Computed values

Task: estimate the r²SCAN+rVV10 result for octafluorocyclobutane adsorbed on bare Si0.5Ge0.5(100), with buckled dimers (p(2×2)) (non-dissociative adsorption, θ = 0.82 nm⁻²) (remark: one random arrangement of the alloy).
Answer: shortest nonbonded distance from adsorbate F to surface Si 3.34 Å

Q: What does r²SCAN+rVV10 give for SiMe3F adsorbed on bare CoSi2(111), ending in a Si-Co-Si trilayer (non-dissociative adsorption, θ = 0.91 nm⁻²)?
A: The shortest nonbonded distance from adsorbate F to surface Si is 3.35 Å.